Computed values

| crystal | symmetry | theory | result |
|---|---|---|---|
| Ca2AgTlBr6 | R3, no. 146 | HSE | calculated least direct gap 4.47 eV; calculated band gap with spin-orbit coupling 4.20 eV; calculated least direct gap with spin-orbit coupling 4.31 eV |
| SrTeO4 | Pbcn, no. 60 | r²SCAN+SOC | r2SCAN gap with the coupling 3.19 eV |